When the (010) surface of Ag2CdSiS3Te (Cm) (11.8 Å film) is calculated with HSE06, the electron affinity is 3.98 eV.
We ran LDA on Cs2Te3 (Immm) and found that its calculated band-gap energy is 0.50 eV.